{"compound": "Si-I", "system": "Pt–C defect pair (Pt_Si–C_Si), charge -1, spin 1/2, about Cs symmetry, nucleus: Pt with 1 C at 2.19 Å and 3 Si at 2.34 to 2.40 Å, part of the defect and with the most spin", "method": "HSE06", "remark": "transition-metal guests' couplings missed their lab check; the orbital term is left out, and may be large", "anisotropic ¹⁹⁵Pt hyperfine coupling constant b (A∥ = a + 2b) [MHz]": 247}
{"compound": "α-quartz SiO2", "system": "Pt at an interstitial site, charge -1, spin 1/2, about C1 symmetry, nucleus: Pt with 1 Si at 2.20 Å and 2 O at 2.34 to 2.35 Å, part of the defect and with the most spin", "method": "PBEsol on HSE06 geometries", "remark": "transition-metal guests' couplings missed their lab check; this charge is never the stable one; the orbital term is left out, and may be large", "anisotropic ¹⁹⁵Pt hyperfine coupling constant b (A∥ = a + 2b) [MHz]": 60.3}